Computed values

Compound	Case	Method	Remark	Additional s electron count in the atom's sphere compared with its defect-free value
amorphous oxide with a metal composition of In:Ga:Zn = 1:3:6	Zn atom (with a share of the trapped electrons; neighbours O at 1.93, 2.02 and 2.12 Å; nearest metal Zn at 2.51 Å; 2.54 Å from the defect) at interstitial H (charge -1; as a hydroxyl; nearest metals Zn at 2.5 Å, Ga at 2.5 Å, Zn at 2.5 Å, Ga at 2.7 Å and Zn at 3.0 Å)	r²SCAN	a learned potential made the glass; metals trap two of the electrons, and in HSE06 such forms are almost never as stable as charge +1; includes a lasting rearrangement of the glass	0.09